{"formula": "C interstitial near the interface of SiO2 on both c-plane faces of 4H-SiC (model no. 3)", "case": "C-face 4H-SiC(000-1)/SiO2 interface 2, 5.4 Å on the 4H-SiC side, 1 C + 2 Si coordination for charge +2, 4 Si coordination for charge -2", "xc": "DFT-HSE06", "remark": "one site in one model; this method missed its lab check", "E(+1/0) − E_V, with E_V of amorphous SiO2 [eV]": 4.24, "E_c − E(+1/0), amorphous SiO2 [eV]": 3.23, "0/-1 trap level above the valence band edge of 4H-SiC [eV]": 2.67, "E_CBM − ε(0/-1) in 4H-SiC [eV]": 0.47, "E(0/-1) − E_V, with E_V of amorphous SiO2 [eV]": 5.38, "E_c − E(0/-1), amorphous SiO2 [eV]": 2.09}